crystal  symmetry  system  theory  remark  result  observed
AlNZr2 MAX phase  -  neutral vacancy on the Al sublattice, cell size N_atoms = 32  r2SCAN  -  density of states within about 0.4 eV of the Fermi level 0.454 states/eV per atom  -
ordered W0.5Mo0.5GeSi  Cm, No. 8  (010) surface plane, thickness t = 4.9 Å  PET-OMat-S (machine-learned potential)  -  surface energy 2.02 J/m²  -
C16 NiZr2  I4/mcm, No. 140  (101) surface plane, thickness t = 10.0 Å  LDA  -  work function 3.81 eV  -
indium sulfide InS  -  freestanding sheet  HSE06+D3(BJ)  -  electron affinity 3.98 eV  -
Si2GeO6  C2  N substituting for O (site 1 of 3), 16.7% N  PBE  -  lattice constant a 8.849 Å; lattice constant b 5.071 Å; lattice constant c 5.605 Å; mean distance from the doped site to its 2 nearest neighbours 1.780 Å; change in volume per atom 2.372 %  -
YPtGa3  I-4m2  neutral O interstitial, 25-atom cell  r2SCAN  -  density of states within about 0.4 eV of the Fermi level 0.337 states/eV per atom  -
AgIn2 intermetallic  -  slab cut parallel to the (101) plane, approximately 9 Å thick, with Au on the outermost In sites  revPBE+SOC  doubtful  density of states within about 0.2 eV of the Fermi level 0.408 states/eV per atom  -
RhCuAl4  I422  (100) surface, 8.9 Å film  PBE  doubtful  density of states within about 0.2 eV of the Fermi level 0.398 states/eV per atom  -
ordered Mg0.75Zn0.25SiN2  P1, No. 1  neutral vacancy on the N sublattice (site 2 of 8), 32-atom simulation cell, with respect to the elemental phases  PBEsol  -  formation energy 5.31 eV  -
Al3P2As  P3m1  Ge substituting for As, 1 in 4  PBE  doubtful: the moment doesn't fit the electron count, so bands are partly filled on this k-mesh  net spin moment of the cell 0.556 μB; largest spin moment on one atom 0.093 μB  -
ilmenite CdO3Sn  -  -  HSE06@PBE  -  theoretical band gap 2.75 eV  band gap = 3.07 eV (ilmenite)
tantalum nitride Ta8N5  P4/mmm, No. 123  -  PET-MAD-S 1.6 (machine-learned potential)  -  formation energy -0.99 eV per atom  -